## amorphous ternary oxide containing indium and zinc in a mole ratio of 2 to 1, Zn atom (neighbours O at 1.90, 1.92 and 2.00 Å; H at 1.76 Å; nearest metal Zn at 3.13 Å; 1.76 Å from the defect) at an O vacancy holding one H (charge +1; as H on metal; the missing O was bonded to 3 In and 1 Zn; nearest metals Zn at 2.2 Å, In at 2.2 Å, In at 2.3 Å, In at 2.3 Å and Zn at 3.4 Å)
r2SCAN results
remark: such values missed their lab check; a learned potential made the glass; the sign means little, as η is near 1
⁶⁷Zn quadrupolar coupling constant C_Q: 21.4 MHz
electric field gradient asymmetry parameter: 0.94

## amorphous InGaZnO4 generated with a cooling rate of 270 K/ps, Zn atom (bonded to 3 O; 2.30 Å from the defect) at interstitial H (charge +1; as a hydroxyl; nearest metals Zn at 2.3 Å, Zn at 2.4 Å, Ga at 2.5 Å, Ga at 2.8 Å and In at 3.2 Å)
HSE06 on r2SCAN geometries results
remark: such values missed their lab check; a learned potential made the glass
⁶⁷Zn quadrupolar coupling constant C_Q: 54.9 MHz